Simulation summary

[transition-state theory on r²SCAN+rVV10] a-SiO₂ (4.1 OH/nm²), reaction O-H* + Hf(NMe2)4 → O-Hf(NMe2)3* + HNMe2 (Hf(NMe2)4 = tetrakis(dimethylamido)hafnium) at a full inhibitor layer of methanesulfonic acid (bound by MeSO3H + OH* → CH3SO3* + H2O; 3.4 per nm²), 1.45 nm² supercell, gas pressure 10 Pa (remark: not checked against measurements; from a constrained structure, not a true saddle; one patch of a glass that a learned potential made; the slab has a lower form; with estimated vibrations): log10 of the attempt frequency for reaction from the adsorbed state in s⁻¹ at 250 °C = 13.1, log10 k_fwd (k_fwd in s⁻¹, adsorbed reactant) at 250 °C = -2.5
[transition-state theory on r²SCAN+rVV10] bare Ru(0001), reaction [C6H15O3Si]* + Ru(EtCp)(dmpd) → dmpd* + [C6H15O3Si]Ru(EtCp)* (Ru(EtCp)(dmpd) = (2,4-dimethylpentadienyl)(ethylcyclopentadienyl)ruthenium) at a full inhibitor layer of trimethoxy(propyl)silane (bound by Si(nPr)(OMe)3 → SiC6H15O3* + ½ H2; 1.9 per nm²), 1.57 nm² cell, gas at 10 Pa (remark: not checked against measurements; from a constrained structure, not a true saddle; with estimated vibrations): log10 of the attempt frequency for reaction from the adsorbed state in s⁻¹ at 250 °C = 14.0, log10 k_fwd (k_fwd in s⁻¹, adsorbed reactant) at 250 °C = -24.6